Computed values

When GaAl3N4 [Pm] is calculated with PET-MAD-S 1.6 (machine-learned potential), the volume per atom is 10.7 Å3/atom.
When Na9Pb4 [Cmcm] is calculated with PET-OMat-S (machine-learned potential), the formation energy is -0.16 eV/atom. In the lab, Na9Pb4 (P63/mmc) shows a formation enthalpy of -272 kJ/mol (298 K).
When GePb2C2 [R3m] (at 6 GPa) is calculated with rVV10, the calculated bandgap is 0.00 eV.
We ran HSE06@PBE on Y2Ge2O7 [C2/m] and found that its calculated minimum vertical band gap is 5.906 eV.
We ran PW91 on MgCdSn2O6 [R3] (-2% biaxial strain in the (0001) plane) and found that its calculated minimum vertical band gap is 1.858 eV.
When Rb2NaBiF6 [P4/mmm] is calculated with PET-MAD-S 1.6 (machine-learned potential), the single-crystal elastic constant C44 is 9.27 GPa.
We ran SevenNet-l3i5 (machine-learned potential) on Ge3Si2C [I-4m2] and found that its volume per atom is 18.5 Å3/atom.
We ran PET-OMat-S (machine-learned potential) on a sheet of MnI2 (remark: not the ground state) and found that its mean 2D Young's modulus is 25.78 N/m.